Simulation summary

tetragonal SRO (space group I4/mcm, no. 140) by MACE-MPA-0 (machine-learned potential) => E_form -1.92 eV per atom
cubic perovskite yttrium orthoaluminate (space group Pm-3m, no. 221) by GGA-PBEsol => E_form -3.31 eV per atom; vs observed: YAlO3 (perovskite, Pnma): formation enthalpy -1813.4 kJ/mol (298 K)
Li2ZrMoO6 (space group R-3) by DFT-LDA => E_form -2.82 eV per atom
TiWO5 (space group I4mm, no. 107) by DFT-LDA (remark: doubtful: it includes the strain energy of another functional's geometry) => E_form -2.65 eV per atom
ordered Ga0.5Al0.5N (space group P3m1, no. 156) by r2SCAN meta-GGA => E_form -1.14 eV per atom
La2ZnPbSi2 (space group Imm2) by MACE-MPA-0 (machine-learned potential) (remark: doubtful: it relaxed to a cell whose proportions differ from the given one's by over 8%) => E_form -0.49 eV per atom
WNbC (space group P3m1, no. 156) by AM05 => E_form -0.35 eV per atom
HfTiSi2 (space group Cmmm) by PET-MAD-S 1.6 (machine-learned potential) => E_form -0.46 eV per atom
Hg3PO4I (space group P213) by GGA-PBE => E_form -1.20 eV per atom
ReFePdNi5 (space group P4/mmm, no. 123) by MACE-MPA-0 (machine-learned potential) => E_form 0.03 eV per atom
ZrNbTi2Ge2Si6 (space group C2, no. 5) by PET-OMat-S (machine-learned potential) => E_form -0.49 eV per atom
TiSn2S2Se4 (space group P3m1) by rev-vdW-DF2 => E_form -0.64 eV per atom